Task: estimate the harmonic transition-state theory on RPBE//rev-vdW-DF2 result for Ir(CH2CHCH2)(CO)3* → Ir(CH2CCH2)(CO)3* + H* on Ir(211) (remark: it probably has a faster way to split).
Answer: log10 of the forward rate constant in s⁻¹ at 200 °C 13.0, log10 of the forward rate constant in s⁻¹ at 300 °C 13.1, log10 of the forward rate constant in s⁻¹ at 400 °C 13.1, 300 °C reverse rate constant per site at unit coverages, log10(k/s⁻¹) 1.9 and log₁₀ of the surface reaction probability per collision from the gas phase at 300 °C 0.0

Task: estimate the DD-RSH-CAM result for a Rh dopant on a Ga site (Rh_Ga) in β-Ga2O3 in C2/m (4i site, CN = 6 (O), mean d = 2.00 Å).
Answer: lowest value of q among the stable charge states 0.00 e

Q: What does harmonic transition-state theory on rev-vdW-DF2 give for the reaction H2* + Cl* → HCl* + H* on Si-terminated C54-TiSi2(111) (remark: this method missed its lab check on barriers; DFT didn't follow the whole path)?
A: The lg(kf/s⁻¹) at 200 °C, site-normalised, unit coverages is 0.7, the lg(kf/s⁻¹) at 300 °C, site-normalised, unit coverages is 2.2, the lg(kf/s⁻¹) at 400 °C, site-normalised, unit coverages is 3.2 and the 300 °C reverse rate constant per site at unit coverages, log10(k/s⁻¹) is 9.6.

Task: estimate the PBEsol on HSE06 geometries result for interstitial F in bixbyite In2O3 in Ia-3 (charge 0, spin 1/2, about C1 symmetry, nucleus: In with 6 O at 2.12 to 2.27 Å, 2.27 Å from the atom with the most spin).
Answer: ¹¹⁵In nuclear quadrupole coupling constant 127 MHz and atomic spin population (Voronoi partitioning) -0.003 electrons

Task: estimate the r2SCAN+rVV10 result for an isolated slab with 4 metal-atom layers built from bulk P42/nmc HfO2 in the (110) orientation (each surface loses 2 O per 26 Å² cell and gains 2 F per O lost, hkl referred to a 3.6 × 3.6 × 5.2 Å cell) (remark: not checked against measurements; the film left that phase as it relaxed, and what it became depends on the search).
Answer: layer-resolved ECoN averaged over both slab faces, cation layer 1 from the surface 6.9 and layer-resolved ECoN averaged over both slab faces, cation layer 2 from the surface 6.8

Q: What does rev-vdW-DF2 give for W2Cl10(s) (P-1 molecular crystal, 1 f.u. per primitive unit cell, hypothetical packing using the Mo analogue as template) (remark: the crystal's vibrations may need more k-points; the crystal's electronic state is unsure)?
A: The frequency of the lowest optical mode at the Γ point is 42 cm-1.

Task: estimate the LC-ωPBE-D3(BJ)/SMD//B3LYP-D4 result for the aqueous cleavage of the Si-Si bond of SiH2(SiH3)-SiH3 (a cluster model of silicon) by water (3 further explicit waters, in pure water, direct path with no adduct) (remark: this method missed its lab check; the change with temperature is unreliable).
Answer: log₁₀(k_TST/s⁻¹) per bond (pure H₂O, 80 °C) -9.1 and log₁₀(k_TST/s⁻¹) per bond (pure H₂O, 160 °C) -6.4

Q: What does PBEsol on HSE06 geometries give for a complex of the F interstitial and the F interstitial (F_i–F_i) in ZnGaInO4 in P2/m (Ga and Zn ordered in rows, charge -1, spin 1/2, about Cs symmetry, nucleus: Zn with 6 O at 2.00 to 2.29 Å, 2.24 Å from the atom with the most spin) (remark: this charge is never the stable one; the isotropic part lacks core polarization)?
A: The ⁶⁷Zn isotropic hyperfine interaction A_iso is -18.4 MHz and the axial component (A∥ − A_iso)/2 of the ⁶⁷Zn hyperfine tensor is -3.28 MHz.

Q: What does PBEsol give for C_O in the W(110)/a-HfO2/W(110) stack with 6.2 excess O per nm² (1.0 Å from the outermost atomic plane of the electrode at interface 1, coordinated by 1 Hf and 2 W, 8.8×10¹³ cm⁻²) (remark: one site in one model; another form of the defect shifts it differently; only its sign was checked against measurements)?
A: The change in electron barrier height, ΔΦB,n (positive = higher EWF) is -0.02 eV.

Task: estimate the ωB97M-V//ωB97X-D3(BJ) result for the gas-phase dissociation CrF3⁺ → CrF2⁺ + F (remark: not checked against measurements).
Answer: reaction energy for dissociation at 0 K 2.88 eV

Q: What does rev-vdW-DF2 on r2SCAN+rVV10 geometries give for individual Mo atom on a free-standing 1H-MoS2 monolayer in which O occupies one S site of the upper S plane (remark: not checked against measurements; assumes that the spin changes freely)?
A: The energy barrier for passing through the monolayer from its lowest-energy site is 3.35 eV.

Q: What does ωB97M-V//r2SCAN+rVV10 give for H2O on H-terminated 4H-SiC(0001), all top-layer Si dangling bonds capped by H (associative (non-dissociative) adsorption at 1.02 nm⁻²) (remark: not checked against measurements)?
A: The electronic adsorption energy ΔE_ads, exothermic negative is -0.10 eV.

Task: estimate the r²SCAN result for Hf3As2 in Pnma (r²SCAN geometry, b < c < a setting).
Answer: Sharvin conductance per unit area through the (111) plane 0.217 ×10¹⁵ S/m²

Task: estimate the r2SCAN+rVV10 result for the reaction O-H* + Ru(acac)2(CO)2 → O-Ru(acac)(CO)2* + Hacac (Ru(acac)2(CO)2 = bis(acetylacetonato)dicarbonylruthenium) on model SiOCH: methylated a-SiO2, 2.8 Si-CH3 nm⁻², 1.4 OH nm⁻² (cell footprint 1.45 nm²) (remark: not checked against measurements; one patch of a glass that a learned potential made; the slab may have a lower form).
Answer: ΔE_rxn (separated reactants → adsorbed products) -0.71 eV, ΔEr for non-interacting reactants going to non-interacting products 1.14 eV, overall reaction energy, separated reactants to separated products (annealed surface) 0.84 eV and desorption energy E_des of the gas-phase product 1.85 eV

Task: estimate the r2SCAN + SOC result for OsSi in Pm-3m (remark: not checked against measurements).
Answer: electron-phonon mass enhancement parameter λ 0.151, λtr 0.145 and logarithmic mean phonon energy, ω_log 16.7 meV

Q: What does transition-state theory on HSE06-D3(BJ)//r2SCAN+rVV10 give for the reaction O-H* + HfCp2Cl2 → O-Hf(C5H5)2Cl* + HCl (HfCp2Cl2 = dichlorobis(cyclopentadienyl)hafnium) on a-TiO2 slab with 4.1 surface OH per nm² (lateral cell area 1.46 nm², under 10 Pa of gas) (remark: r2SCAN+rVV10 missed its lab check on sticking probabilities; a lower path may exist; one patch of a glass that a learned potential made; the saddle covers only part of the step)?
A: The activation energy of the reaction from the adsorbed state, from the local Arrhenius slope at 250 °C is 0.72 eV, the common logarithm of the forward reaction rate coefficient (per second, from the adsorbed state) at 250 °C is 5.7, the log10 of the reverse rate constant in s⁻¹ at 250 °C is 7.7 and the log10 of the reactive sticking coefficient at 250 °C is 0.0.